DFT results

When *CH3NH2 → *CH3NH + *H over Co(0001) is calculated with harmonic transition-state theory on optB88-vdW//rev-vdW-DF2 (remark: the same calculation in rev-vdW-DF2 missed its lab check on barriers), the log10 of the rate constant of the forward reaction in s⁻¹ at 200 °C is 2.3, the log10 of the rate constant of the forward reaction in s⁻¹ at 300 °C is 4.1, the log10 of the rate constant of the forward reaction in s⁻¹ at 400 °C is 5.5, the log10(k_rev/s⁻¹) at 300 °C, per site at unit coverages is 3.2 and the log10 of the reaction probability per incident gas molecule at 300 °C is -3.5.
We ran harmonic transition-state theory on rev-vdW-DF2 on cleavage of fluorine from surface-bound SiH2F2, with SiH2F and F both staying adsorbed, on NbSi2(10-12) terminated by silicon (remark: this method missed its lab check on barriers) and found that its log10 of the rate constant of the forward reaction in s⁻¹ at 200 °C is 7.0, its log10 of the rate constant of the forward reaction in s⁻¹ at 300 °C is 8.0, its log10 of the rate constant of the forward reaction in s⁻¹ at 400 °C is 8.7, its log10(k_rev/s⁻¹) at 300 °C, per site at unit coverages is 8.4 and its log10 of the reaction probability per incident gas molecule at 300 °C is -1.8.
We ran harmonic transition-state theory on optB88-vdW//rev-vdW-DF2 on the surface reaction CH2C* + O* ⟶ CHC* + OH* on the Rh(111) slab (remark: the same calculation in rev-vdW-DF2 missed its lab check on barriers) and found that its log10 of the forward rate constant in s⁻¹ at 200 °C, per site at unit coverages is -2.0, its log10 of the forward rate constant in s⁻¹ at 300 °C, per site at unit coverages is 0.7, its log10 of the forward rate constant in s⁻¹ at 400 °C, per site at unit coverages is 2.6 and its log10(k_rev/s⁻¹) at 300 °C, per site at unit coverages is 6.0.
When the reaction Ru(CH2CHCHCH2)(PhEt)* → Ru(CH2CHCHCH2)* + PhEt* on Ru(0001) precovered with 1.3 PhEt per nm² (1.59 nm² cell, PhEt: ethylbenzene) is calculated with harmonic transition-state theory on r²SCAN+rVV10//rev-vdW-DF2 (remark: the same calculation in rev-vdW-DF2 missed its lab check on clean surfaces' barriers; an earlier saddle may be higher; may be too fast, as any rise to the separated fragments isn't counted), the log10 of the rate constant of the forward reaction in s⁻¹ at 200 °C is 11.8, the log10 of the rate constant of the forward reaction in s⁻¹ at 300 °C is 12.1, the log10 of the rate constant of the forward reaction in s⁻¹ at 400 °C is 12.2 and the log₁₀ of the reaction probability per gas-surface collision at 300 °C, without blocking by the layer is 0.0.